Crystal & Case & Theory & Remark & Result \\
\hline
an antiparallel bilayer of InSe midway between AbbA BaaB and AbbA CbbC stacking & sites lettered from the bottom, anions in capitals & optB86b-vdW & not checked against measurements; sensitive to the choice of valence shells & energy relative to AbbA BaaB stacking 15.84 meV per unit cell; interlayer spacing d (between the facing atomic planes) 3.156 angstrom \\
antiparallel bilayer of GaSe-type AlTe on InSe in AbbA AccA stacking & bottom-up stacking notation, uppercase anions, strained into a commensurate 1×1 cell & LDA & not checked against measurements & energy relative to AbbA BaaB stacking 73.72 meV per unit cell; interlayer spacing d (between the facing atomic planes) 3.905 angstrom; out-of-plane potential difference (top minus bottom, in vacuum) 106.7 mV \\